Simulation summary

We ran r2SCAN on a neutral Si-on-Ge antisite in Ge3Si3N8 (space group R3) (28-atom cell) and found that its average outward relaxation of the first-neighbor shell around the defect is -0.090 Å and its maximum host-atom displacement Δr_max is 0.096 Å.
We ran PBE on a (010)-oriented Li2PdO2 surface (space group Immm) (5.7 Å film) and found that its ionisation energy is 4.20 eV.